{"formula": "atomic Cl adsorbed on Mo(110), with half a layer of O in threefold hollows (2×1)", "case": "coverage 0.89 per nm²", "xc": "RPBE", "shortest bond from adsorbate Cl to surface Mo [angstrom]": 2.50}